First-principles data

Crystal; Functional; Ideal work of separation [J/m²]; Shortest nearest-neighbour distance across the interface [Å]; Dipole potential step across the interface [eV]
P63/mmc WS2(0001) on P42/mnm MgF2(101); r2SCAN+rVV10; 0.289; 2.99; -0.105